Computed values

Task: estimate the LAK on r2SCAN geometries result for a Ga atom (bonded to 4 O at 1.82 to 1.91 Å) in amorphous InGaZnO₄ generated with a cooling rate of 3 K/ps (melt-quench model no. 1, without defects) (remark: such values missed their lab check; a learned potential made the glass).
Answer: gallium-71 quadrupolar coupling C_Q 22.6 MHz